Calculated properties

1. Ta<sub>3</sub>Co<sub>3</sub>Sb<sub>4</sub> [I-43d, no. 220]: r2SCAN+rVV10 G 64 GPa, elastic modulus 171 GPa
2. CuRh<sub>2</sub>Se<sub>2</sub>S<sub>2</sub> [F-43m, no. 216], (100) slab: r2SCAN meta-GGA *N<sub>2</sub> adsorption energy ΔE from r2SCAN -0.26 eV